DFT results

BaPtS (space group P63/mmc) by r2SCAN => crystal density 8.515 g/cm^3, average distance from each atom to its closest neighbor 2.772 Å, unit-cell parameter a 4.322 Å, c-axis lattice parameter 8.789 Å, ⟨d_NN⟩ (S site, 3-fold coordination) 2.495 Å
PdGa5 (space group P-62m) by r2SCAN => crystal density 7.577 g/cm^3, average distance from each atom to its closest neighbor 2.800 Å, unit-cell parameter a 4.997 Å, c-axis lattice parameter 4.612 Å, ⟨d_NN⟩ (Ga site, 12-fold coordination) 2.870 Å
Ti2NbIr9 (space group No. 164) by r2SCAN => crystal density 18.28 g/cm^3, average distance from each atom to its closest neighbor 2.729 Å, unit-cell parameter a 5.478 Å, c-axis lattice parameter 6.708 Å, average distance from Ti to its 12 nearest neighbors 2.736 Å, average distance from Nb to its 12 nearest neighbors 2.743 Å
Ba2CoSn (space group No. 160) by r2SCAN => crystal density 4.458 g/cm^3, average distance from each atom to its closest neighbor 3.109 Å, unit-cell parameter a 4.718 Å, c-axis lattice parameter 26.21 Å, ⟨d_NN⟩ (Sn site, 3-fold coordination) 2.724 Å
Lu3ScC2F4 (space group Cm) by r²SCAN+D3(BJ) => crystal density 7.798 g/cm^3, average distance from each atom to its closest neighbor 2.277 Å, unit-cell parameter a 14.37 Å, unit cell dimension b 3.404 Å, c-axis lattice parameter 5.890 Å, conventional unit-cell parameter β 97.83 °
Zn3C (space group No. 166) by PBEsol => crystal density 6.492 g/cm^3, average distance from each atom to its closest neighbor 2.257 Å, unit-cell parameter a 3.198 Å, c-axis lattice parameter 18.03 Å, Zn-site bond distance averaged over the first neighbor shell 2.674 Å
Y5RuAl4 (space group No. 123) by r2SCAN => crystal density 4.801 g/cm^3, average distance from each atom to its closest neighbor 3.072 Å, unit-cell parameter a 3.551 Å, c-axis lattice parameter 17.92 Å, Y-site bond distance averaged over the first neighbor shell 3.185 Å
YCo2NiB (space group No. 123) by r2SCAN => crystal density 7.527 g/cm^3, average distance from each atom to its closest neighbor 2.130 Å, unit-cell parameter a 3.937 Å, c-axis lattice parameter 3.933 Å, ⟨d_NN⟩ (Co site, 2-fold coordination) 1.968 Å
Zn2CdS2Se (space group No. 36) by r2SCAN => crystal density 4.788 g/cm^3, average distance from each atom to its closest neighbor 2.391 Å, unit-cell parameter a 12.04 Å, unit cell dimension b 6.883 Å, c-axis lattice parameter 6.466 Å, ⟨d_NN⟩ (Zn site, 4-fold coordination) 2.369 Å
MgLaZn2Ga (space group No. 119) by r2SCAN => crystal density 5.792 g/cm^3, average distance from each atom to its closest neighbor 2.714 Å, unit-cell parameter a 4.332 Å, c-axis lattice parameter 11.12 Å, ⟨d_NN⟩ (Ga site, 4-fold coordination) 2.658 Å
CdInSbSe (space group No. 160) by r2SCAN => crystal density 5.513 g/cm^3, average distance from each atom to its closest neighbor 2.712 Å, unit-cell parameter a 4.518 Å, c-axis lattice parameter 21.88 Å, ⟨d_NN⟩ (Sb site, 4-fold coordination) 2.786 Å
MgSc2GeO6 (space group No. 146) by r2SCAN => crystal density 4.436 g/cm^3, average distance from each atom to its closest neighbor 1.952 Å, unit-cell parameter a 5.170 Å, c-axis lattice parameter 13.73 Å, ⟨d_NN⟩ (Ge site, 6-fold coordination) 1.917 Å
MgCdZnTe3 (space group No. 160) by HSE06 => crystal density 4.953 g/cm^3, average distance from each atom to its closest neighbor 2.743 Å, unit-cell parameter a 4.509 Å, c-axis lattice parameter 33.42 Å, ⟨d_NN⟩ (Te site, 4-fold coordination) 2.770 Å
zirconium silicate (ZrSiO4) (space group No. 186) by HSE06 => crystal density 2.191 g/cm^3, average distance from each atom to its closest neighbor 1.673 Å, unit-cell parameter a 5.819 Å, c-axis lattice parameter 9.477 Å, ⟨d_NN⟩ (Zr site, 4-fold coordination) 1.940 Å [experiment: ZrSiO4 (zircon (high), I41/amd): density 4.68 g/cm³]
Sr2Zn3 (space group No. 71) by r2SCAN => crystal density 4.678 g/cm^3, average distance from each atom to its closest neighbor 2.882 Å, unit-cell parameter a 4.453 Å, unit cell dimension b 5.926 Å, c-axis lattice parameter 9.990 Å, ⟨d_NN⟩ (Sr site, 15-fold coordination) 3.617 Å
Sc2Si (space group No. 129) by r2SCAN => crystal density 3.219 g/cm^3, average distance from each atom to its closest neighbor 2.808 Å, unit-cell parameter a 4.054 Å, c-axis lattice parameter 7.407 Å, Sc-site bond distance averaged over the first neighbor shell 2.875 Å
ordered ZnSe0.5S0.5 (space group No. 160) by PBEsol => crystal density 5.767 g/cm^3, average distance from each atom to its closest neighbor 2.558 Å, unit-cell parameter a 3.603 Å, c-axis lattice parameter 18.58 Å, ⟨d_NN⟩ (Zn site, 6-fold coordination) 2.594 Å
SrCuAgSnSSe3 (space group No. 1) by r2SCAN => crystal density 5.290 g/cm^3, average distance from each atom to its closest neighbor 2.511 Å, unit-cell parameter a 6.436 Å, unit cell dimension b 6.436 Å, c-axis lattice parameter 6.441 Å, ⟨d_NN⟩ (Sn site, 4-fold coordination) 2.514 Å
KSbTe2 (space group P4mm) by HSE06 => crystal density 4.368 g/cm^3, average distance from each atom to its closest neighbor 2.974 Å, unit-cell parameter a 4.450 Å, ⟨d_NN⟩ (K site, 6-fold coordination) 3.581 Å
LaPt2Cu2 (space group No. 123) by r2SCAN => crystal density 11.73 g/cm^3, average distance from each atom to its closest neighbor 2.652 Å, unit-cell parameter a 4.061 Å, c-axis lattice parameter 5.634 Å, ⟨d_NN⟩ (Cu site, 4-fold coordination) 2.525 Å
MgScPtRh (space group No. 216) by r2SCAN => crystal density 9.528 g/cm^3, average distance from each atom to its closest neighbor 2.750 Å, unit-cell parameter a 6.350 Å, ⟨d_NN⟩ (Rh site, 8-fold coordination) 2.750 Å
HgPO2I (space group P21/m) by HSE06+D3 => crystal density 6.116 g/cm^3, average distance from each atom to its closest neighbor 1.893 Å, unit-cell parameter a 6.926 Å, unit cell dimension b 4.148 Å, c-axis lattice parameter 7.380 Å, conventional unit-cell parameter β 89.52 °
PbAg2SiSTe3 (space group Cm) by HSE06 => crystal density 5.985 g/cm^3, average distance from each atom to its closest neighbor 2.480 Å, unit-cell parameter a 9.428 Å, unit cell dimension b 10.10 Å, c-axis lattice parameter 6.888 Å, conventional unit-cell parameter β 132.9 °
Pt3Ag2 (space group No. 164) by r2SCAN => crystal density 16.74 g/cm^3, average distance from each atom to its closest neighbor 2.766 Å, unit-cell parameter a 2.766 Å, c-axis lattice parameter 11.99 Å, ⟨d_NN⟩ (Ag site, 12-fold coordination) 2.823 Å
Ni4CdSb (space group No. 12) by r2SCAN => crystal density 9.686 g/cm^3, average distance from each atom to its closest neighbor 2.585 Å, unit-cell parameter a 4.465 Å, unit cell dimension b 8.081 Å, c-axis lattice parameter 4.460 Å, conventional unit-cell parameter β 92.48 °
Ga3BNSb3 (space group No. 8) by r2SCAN => crystal density 5.680 g/cm^3, average distance from each atom to its closest neighbor 2.142 Å, unit-cell parameter a 12.80 Å, unit cell dimension b 3.937 Å, c-axis lattice parameter 7.054 Å, conventional unit-cell parameter β 99.77 °
A15 V3Pt (space group No. 223), ε_[110] = +0.75%, uniaxial by r2SCAN => crystal density 10.53 g/cm^3, average distance from each atom to its closest neighbor 2.462 Å, minimum first-shell distance around V 2.389 Å, maximum first-shell bond length around vanadium 2.947 Å, ⟨ε_⊥⟩ -0.235 %
GaSc2In3N6 (space group P3m1) by r2SCAN => crystal density 6.977 g/cm^3, average distance from each atom to its closest neighbor 2.252 Å, unit-cell parameter a 3.221 Å, c-axis lattice parameter 15.58 Å, ⟨d_NN⟩ (Ga site, 6-fold coordination) 2.196 Å
Sr2MgS3 (space group No. 164) by r2SCAN => crystal density 3.407 g/cm^3, average distance from each atom to its closest neighbor 2.849 Å, unit-cell parameter a 4.077 Å, c-axis lattice parameter 10.01 Å, ⟨d_NN⟩ (Sr site, 6-fold coordination) 2.970 Å
ordered KMgSb0.5P0.5 (space group No. 11), 2:2 superlattice by r2SCAN => crystal density 2.716 g/cm^3, average distance from each atom to its closest neighbor 2.948 Å, unit-cell parameter a 7.980 Å, unit cell dimension b 4.628 Å, c-axis lattice parameter 9.255 Å, conventional unit-cell parameter β 90.31 °
ordered Cd2SnSe0.5Te2.5 (space group No. 156) by r2SCAN => crystal density 6.809 g/cm^3, average distance from each atom to its closest neighbor 3.021 Å, unit-cell parameter a 4.334 Å, c-axis lattice parameter 21.04 Å, ⟨d_NN⟩ (Cd site, 6-fold coordination) 3.031 Å
SrLuAuS3 (space group Cmcm) by HSE06 => crystal density 6.873 g/cm^3, average distance from each atom to its closest neighbor 2.599 Å, unit-cell parameter a 3.977 Å, unit cell dimension b 13.22 Å, c-axis lattice parameter 10.22 Å, ⟨d_NN⟩ (Lu site, 6-fold coordination) 2.760 Å